Crystal  Space group  System  Functional  Remark  Result
gas-phase reaction GeH2F2⁻ → GeH2F⁻ + F  -  -  ωB97M-V//ωB97X-D3(BJ)  not checked against measurements  dissociation energy at 0 K 3.60 eV
NH2/NH-terminated β-Si3N4(0001) (6.0 NH2/nm², 6.0 NH/nm²)  -  etch step (*N)2(*NH)GeF + H2O(g) → (*N)2GeF(OH)···*NH2 (H2O adding across the Ge-N back bond (to *NH); Ge in place of the reacting Si atom), 1.50 nm² supercell  transition-state theory on HSE06-D3(BJ)//r2SCAN+rVV10  r2SCAN+rVV10 missed its lab check on barriers  log10 of the rate of crossing the barrier in s⁻¹ (from the gas at 1 Torr, per free site, 25 °C) -14.7; log10 of the rate of crossing the barrier in s⁻¹ (from the gas at 1 Torr, per free site, 250 °C) -7.7; log10 of the rate of crossing the barrier in s⁻¹ (from the gas at 1 Torr, per free site, 600 °C) -3.9; log10 of the rate constant of crossing the barrier in s⁻¹ (from the adsorbed state, 25 °C) -11.7; log10 of the rate constant of crossing the barrier in s⁻¹ (from the adsorbed state, 250 °C) -2.0; log10 of the rate constant of crossing the barrier in s⁻¹ (from the adsorbed state, 600 °C) 3.2
MnP-type NiSi  Pnma  P on Ni's site  PBEsol  not checked against measurements  lowest principal value of the elastic dipole (positive if it expands the crystal) 1.5 eV; middle principal value of the elastic dipole (positive if it expands the crystal) 12.6 eV; highest principal value of the elastic dipole (positive if it expands the crystal) 12.9 eV
Ge(110), with one H on each top Ge atom  -  etch step (*Ge)(*GeH)2GeH + HF(g) + H2O(g) → (*Ge)(*GeH)2GeF + H2(g) + H2O(g) (HF replacing H, with H2O as the proton's relay), 1.36 nm² cell  transition-state theory on RPBE//r2SCAN+rVV10  r2SCAN+rVV10 missed its lab check on barriers  log10 of the rate constant of crossing the barrier in s⁻¹ (from the adsorbed state, 25 °C) -16.5